Computed values

Si dangling bond back-bonded to three O atoms near the Si(110)/SiO2 interface, model 2, at a depth of 3.5 Å in amorphous SiO2 from interface 1 by HISS (remark: one site in one model; one charge is only metastable; the same calculation in HSE06 missed its lab check) -> thermodynamic transition level ε(0/-1) relative to the Si valence band maximum 2.38 eV